- SnSi3 [R3m, rhombohedral]: PBEsol on HSE06 bands with spin–orbit coupling (remark: doubtful: the k-mesh, or the interpolation on it, may be too coarse) directionally averaged hole mobility at room temperature 2774 cm²/(V s), μh in the basal plane at room temperature 3768 cm²/(V s), hole mobility along the c axis at room temperature 783.9 cm²/(V s), in-plane averaged hole mobility μh (strained plane, T = 300 K) 3768 cm²/(V s), hole mobility perpendicular to the strained plane at room temperature 783.9 cm²/(V s)